DFT results

[r2SCAN+rVV10] fluorinated α-Al2O3(0001) with 15.3 F/nm², ligand transfer F* + Si(CH3)4 → CH3* + SiF(CH3)3, which hands CH3 to a top Al atom (originally bonded to 3 O and 3 F), 1.37 nm² cell: Bader charge of the reacting Al atom at the transition state = 2.58 e, Bader charge of the reacting F atom at the transition state = -0.89 e, Bader charge of the reacting Si atom at the transition state = 2.83 e, Bader charge of the reacting C atom at the transition state = -0.80 e